## OsAl [Pm-3m], freestanding 2.33 nm thick membrane with (110) surface orientation, made, 11 atomic layers thick, [001] transport direction, T = 300 K
DFT-r2SCAN results
remark: not checked against measurements
ballistic-limit G/W (chemical potential shift Δμ = -0.2 eV): 35.7 G₀/nm
ballistic-limit G/W (chemical potential shift Δμ = -0.1 eV): 35.1 G₀/nm
ballistic-limit G/W (chemical potential shift Δμ = +0.1 eV): 33.1 G₀/nm
ballistic-limit G/W (chemical potential shift Δμ = +0.2 eV): 31.0 G₀/nm

## Pt2Al3 [P-3m1], free-standing 0.52 nm thick (0001) film, 5 atomic layers, both faces Al-terminated and cut 0.97 Å above the next Pt layer, 300 K, current along [1-100]
DFT-r2SCAN results
remark: not checked against measurements
width-normalized ballistic conductance: 4.26 G₀/nm
conductance per unit cross-section in the ballistic limit: 0.637 ×10¹⁵ S/m²
area-normalized ballistic conductance relative to bulk: 1.32
conductivity relative to bulk at the same constant relaxation time: 1.10

## Ir [Fm-3m], free-standing 3.11 nm thick (111) film, 14 atomic layers, with 7.8 F atoms/nm² adsorbed in an ordered layer on the top face, 300 K, current along [1-21]
PBEsol + non-self-consistent spin-orbit coupling on rescaled r²SCAN geometries results
remark: not checked against measurements
ballistic-limit G/W (chemical potential shift Δμ = -0.2 eV): 57.0 G₀/nm
ballistic-limit G/W (chemical potential shift Δμ = -0.1 eV): 57.9 G₀/nm
ballistic-limit G/W (chemical potential shift Δμ = +0.1 eV): 56.8 G₀/nm
ballistic-limit G/W (chemical potential shift Δμ = +0.2 eV): 56.0 G₀/nm